Calculated properties

PBE run on CuTe2Br, two-dimensional structure (remark: doubtful) finished: cell length a = 5.288 Å
r2SCAN run on monoclinic NaOH, Ba_Na, 25% Ba substitution finished: cell length a = 3.677 Å, lattice constant b = 3.678 Å, unit-cell edge length c = 7.593 Å, mean distance between the dopant and its 11 nearest neighbours = 2.818 Å, lattice volume change on a per-atom basis = 62.01 %